t-ZrO2:Ga (P42/nmc) with 6.25% Ga on the cation sublattice and 1.56% charge-compensating V_O on the O sublattice, clamped to the polar phase's (111) plane at +3% biaxial strain, in its own lowest orientation, one quasi-random Zr30Ga2O63 cell
functional: r²SCAN+rVV10
remark: not checked against measurements; the tetragonal cell is distorted, and is tetragonal only on average
calculated band gap (counting any defect levels): 4.31 eV

P21/c monoclinic phase of ZrO2 with Er dopants at 6.25% of cation sites and charge-neutralizing O vacancies at 1.56% of sites, stress-free, one quasi-random Zr30Er2O63 cell
functional: DFT-HSE06
remark: not checked against measurements; 4f levels left out
calculated band gap (counting any defect levels): 5.20 eV

MoCl5 (P-1)
functional: RPBE//rev-vdW-DF2
remark: has imaginary modes; open d shells are described poorly without a U; on a k-mesh that can miss the band edges
calculated band gap: 0.00 eV

rock salt AlN with Zn on 12.5% of the cation sites and Zr on 12.5% of the cation sites, stress-free, one quasi-random Al36Zn6Zr6N48 cell
functional: HSE06 on r²SCAN+rVV10 geometries
remark: this method missed its lab check
calculated band gap (counting any defect levels): 2.58 eV

Ce-substituted Pca2₁ ZrO2, 6.25% of cation sites, clamped to the polar phase's (001) plane at +1% biaxial strain, in its own lowest orientation, one quasi-random Zr30Ce2O64 cell
functional: DFT (LDA)
remark: not checked against measurements
calculated band gap (counting any defect levels): 2.12 eV

tetragonal (P42/nmc) HfO2 with Ta on 3.12% of the cation sites and N on 1.56% of the anion sites, stress-free, one quasi-random Hf31TaO63N cell
functional: DFT (LDA)
remark: not checked against measurements
calculated band gap (counting any defect levels): 3.87 eV

GaN, layered hexagonal, buckling suppressed by constraint, Y dopant on 8.33% of cation sites, clamped to the wurtzite phase's (0001) plane at -2% biaxial strain, one quasi-random Ga44Y4N48 cell
functional: HSE06 on r²SCAN+rVV10 geometries
remark: this method missed its lab check
calculated band gap (counting any defect levels): 3.05 eV

(110) SrTiO3/BaZrO3 perovskite SL, 1 and 1 cation planes in turn, stress-free, space group Fmm2
functional: DD-PBE0 on r²SCAN+rVV10 geometries
remark: not checked against measurements
calculated band gap: 4.24 eV

AlN (wurtzite), Ca content 8.33% and Si content 8.33% of cation sites, (0001) film at +2% biaxial strain, one quasi-random Al40Ca4Si4N48 cell
functional: DFT-r2SCAN
remark: the same calculation in HSE06 missed its lab check
calculated band gap (counting any defect levels): 3.42 eV

ZrO2:(Ga,Ta) in the polar Pca2₁ phase, on 3.12% and 3.12% of cation sites respectively, stress-free, one quasi-random Zr30GaTaO64 cell, lowest unconstrained path found for polarization reversal in 32 formula units
functional: HSE06 on r²SCAN+rVV10 geometries
calculated band gap (at the transition state): 5.53 eV

Ga:Hf0.5Zr0.5O2 in the antipolar Pbca phase, 6.25 cation% Ga, with compensating V_O on 1.56% of O sites, clamped to the polar phase's (111) plane at +3% biaxial strain, in its own lowest orientation, one quasi-random Hf15Zr15Ga2O63 cell
functional: DFT-r2SCAN
remark: not checked against measurements
calculated band gap (counting any defect levels): 4.25 eV

vacancy-compensated Ca-doped Pca2₁ HfO2, Ca on 3.12% of cation sites and vacancies on 1.56% of O sites, stress-free, one quasi-random Hf31CaO63 cell
functional: DFT (LDA)
remark: not checked against measurements
calculated band gap (counting any defect levels): 3.59 eV